ScH6P3O12 (R3c) by r2SCAN -> highest phonon frequency 3508 cm-1, highest longitudinal phonon frequency at gamma 3508 cm-1, mean phonon frequency 820 cm-1, Debye temperature of the mean phonon frequency 1572 K, widest phonon gap 2009 cm-1, zero point energy 152.4 meV/atom